{"formula": "RuIrCuAl", "sg": "P4mm, #99", "case": "Ag substituting for Cu, substituted fraction x = 1/8", "xc": "HSE03", "density of states within about 0.4 eV of the Fermi level [states/eV per atom]": 0.552}
{"formula": "NiAl2O4", "sg": "I41/amd", "case": "Cu substituting for Al, 1 in 8", "xc": "DFT (PBEsol)", "density of states within about 0.4 eV of the Fermi level [states/eV per atom]": 0.439, "spin polarisation near the Fermi level [%]": -80.20, "net spin moment of the cell [μB]": 9.986, "largest spin moment on one atom [μB]": 1.608}
{"formula": "ordered Zr₀.₅Ti₀.₅SiSe", "sg": "P4mm, #99", "case": "neutral Se self-interstitial, supercell of 48 atoms", "xc": "DFT-LDA", "calculated gap between filled and empty levels [eV]": 0.000}
{"formula": "TaSn2", "sg": "I4/mcm", "xc": "r2SCAN meta-GGA", "bulk modulus [GPa]": 110}
{"formula": "Li₂NiIn (110) surface", "sg": "F-43m, #216", "case": "thickness t = 6.5 Å", "xc": "PET-OMat-S (machine-learned potential)", "surface energy [J/m²]": 0.9}
{"formula": "B20 NiSi", "sg": "P213", "case": "Al substituting for Si, 1 in 16", "xc": "DFT-LDA", "remark": "doubtful: the average over energy may be far from the value at the Fermi level itself, and can even change the other way", "density of states within about 0.4 eV of the Fermi level [states/eV per atom]": 0.343}
{"formula": "Cs2PoI6", "sg": "Fm-3m", "case": "(111) surface, 13.5 Å film", "xc": "HSE06 hybrid DFT", "mean distance to the nearest neighbour [Å]": 3.241, "distance between the film's outermost nuclei [Å]": 10.42, "shortest distance between two atoms [Å]": 2.978}
{"formula": "CoNi₄Al₃", "sg": "Cmmm, #65", "xc": "EAM (force field)", "remark": "doubtful: it relaxed to a cell whose proportions differ from the given one's by over 8%", "bulk modulus [GPa]": 186}
{"formula": "zircon-type lutetium orthovanadate", "sg": "I4₁/amd, #141", "case": "Ta substituting for Lu, substituted fraction x = 1/6", "xc": "DFT (PBEsol)", "remark": "doubtful", "substitution energy [eV]": 4.2}
{"formula": "CuSn₂GaO₄ (100) surface", "sg": "C2/m, #12", "case": "thickness t = 16.9 Å", "xc": "DFT-LDA", "ionization potential [eV]": 4.8}
{"formula": "V₄Mo (0001) surface", "sg": "R-3m, #166", "case": "thickness t = 4.3 Å", "xc": "PET-MAD-S 1.6 (machine-learned potential)", "surface energy [J/m²]": 3.2}
{"formula": "cubic perovskite BaMoO₃", "sg": "Pm-3m, #221", "case": "Cd substituting for Mo, substituted fraction x = 1/8", "xc": "HSE06 hybrid DFT", "remark": "doubtful", "substitution energy [eV]": 1.6}
{"formula": "Ag₂CuAl₄", "sg": "Cm, #8", "xc": "DFT (PBEsol)", "remark": "doubtful: the k-mesh, or the interpolation on it, may be too coarse", "lattice constant a [Å]": 5.015, "lattice constant b [Å]": 2.904}
{"formula": "Ni₄Hg₃Ge", "sg": "Fmmm, #69", "xc": "r2SCAN meta-GGA", "lattice constant a [Å]": 6.094, "lattice constant b [Å]": 6.093, "lattice constant c [Å]": 12.59, "density [g/cm³]": 12.91, "mean distance to the nearest neighbour [Å]": 2.621, "mean distance from Hg to its 12 nearest neighbours [Å]": 2.819}
{"formula": "ZrPt₇Si₂ (100) surface", "sg": "I4/mmm, #139", "case": "thickness t = 6.0 Å", "xc": "optPBE-vdW", "remark": "doubtful: it includes the strain energy of another functional's geometry", "surface energy [J/m²]": 1.9}
{"formula": "Ni₂GeO₄ (nickel germanate)", "sg": "I4₁/amd, #141", "case": "Pt substituting for Ni, substituted fraction x = 1/8", "xc": "r2SCAN meta-GGA", "calculated widest gap near the Fermi level [eV]": 0.627, "calculated gap between filled and empty levels [eV]": 0.627}
{"formula": "Al₆Sb₅As", "sg": "P-62m, #189", "xc": "DFT (PBEsol)", "bulk modulus [GPa]": 69}
{"formula": "Mn₂FeMoO₆", "sg": "R3, #146", "case": "P substituting for O (site 1 of 2), substituted fraction x = 1/24", "xc": "r2SCAN meta-GGA", "remark": "doubtful: the cell isn't fully relaxed", "density of states within about 0.4 eV of the Fermi level [states/eV per atom]": 0.310, "spin polarisation near the Fermi level [%]": -51.76, "net spin moment of the cell [μB]": 42.79, "largest spin moment on one atom [μB]": 4.105}
{"formula": "ordered Ba₀.₇₅Ca₀.₂₅Se", "sg": "Cmmm, #65", "case": "Sb substituting for Se (next to 5 Ba and 1 Ca), substituted fraction x = 1/16", "xc": "PBEsol0", "calculated gap between filled and empty levels [eV]": 1.252, "net spin moment of the cell [μB]": 1, "largest spin moment on one atom [μB]": 0.534}
{"formula": "ordered Mg₂.₅Cd₀.₅Ga", "sg": "Amm2, #38", "xc": "DFT (PBEsol)", "density [g/cm³]": 3.838, "mean distance to the nearest neighbour [Å]": 2.847, "lattice constant a [Å]": 8.827, "lattice constant b [Å]": 3.215, "lattice constant c [Å]": 11.38, "mean distance from Mg to its 12 nearest neighbours [Å]": 3.095}
{"formula": "Cu2Sb-type manganese aluminum germanide", "sg": "P4/nmm, #129", "case": "Si substituting for Al, substituted fraction x = 1/8", "xc": "r2SCAN meta-GGA", "density of states within about 0.4 eV of the Fermi level [states/eV per atom]": 0.371, "spin polarisation near the Fermi level [%]": 28.39, "net spin moment of the cell [μB]": 19.9, "largest spin moment on one atom [μB]": 2.745}
{"formula": "InSbSe₃", "case": "freestanding sheet", "xc": "HSE06 hybrid DFT", "remark": "doubtful", "ionization potential [eV]": 5.6}
{"formula": "Y4Ru3Rh", "sg": "P4/mmm", "case": "neutral Rh vacancy, 32-atom cell, from the pure elements", "xc": "HSE06 hybrid DFT", "remark": "doubtful: it includes the strain energy of another functional's geometry", "formation energy [eV]": 2.1}
{"formula": "ScAl₂Si", "sg": "P4/mmm, #123", "case": "Ga substituting for Al, substituted fraction x = 1/16", "xc": "HISS", "density of states within about 0.4 eV of the Fermi level [states/eV per atom]": 0.306}
{"formula": "KTlCl₂ (11-20) surface", "sg": "R3m, #160", "case": "thickness t = 8.7 Å", "xc": "HSE06 hybrid DFT", "ionization potential [eV]": 6.3}
{"formula": "ordered YCuGe₀.₅Sn₀.₅ (11-20) surface", "sg": "P3m1, #156", "case": "thickness t = 8.7 Å", "xc": "HSE06 hybrid DFT", "calculated band gap [eV]": 0.0}
{"formula": "ordered W₀.₅Mo₀.₅Ge (11-20) surface", "sg": "P-6m2, #187", "case": "thickness t = 6.3 Å", "xc": "HSE06 hybrid DFT", "density of states within about 0.2 eV of the Fermi level [states/eV per atom]": 0.425}
{"formula": "SrMgZn3O5", "sg": "Cm", "xc": "DFT-LDA", "remark": "doubtful: it includes the strain energy of another functional's geometry", "energy of mixing from SrMg4O5 and SrZn4O5 in the C2/m structure [meV/atom]": -14.75}
{"formula": "YHfCu₄ (101) surface", "sg": "P4/mmm, #123", "case": "thickness t = 9.3 Å", "xc": "r2SCAN meta-GGA", "density of states within about 0.2 eV of the Fermi level [states/eV per atom]": 0.739}
{"formula": "SrIr₂Zn", "sg": "R-3m, #166", "case": "Fe substituting for Ir, substituted fraction x = 1/16", "xc": "HSE06 hybrid DFT", "density of states within about 0.4 eV of the Fermi level [states/eV per atom]": 0.373, "spin polarisation near the Fermi level [%]": 4.93, "net spin moment of the cell [μB]": 1.526, "largest spin moment on one atom [μB]": 3.089}
{"formula": "B1 indium phosphide", "case": "Ag substituting for In, x_Ag = 6.25%", "xc": "HSE06 hybrid DFT", "density of states within about 0.4 eV of the Fermi level [states/eV per atom]": 0.352}
{"formula": "Mg6TlIn3Ga6", "sg": "C2", "xc": "vdW-DF2", "remark": "doubtful: it includes the strain energy of another functional's geometry", "energy of mixing from Mg3In2Ga3 and Mg3Tl2Ga3 in the Immm structure [meV/atom]": 3.224}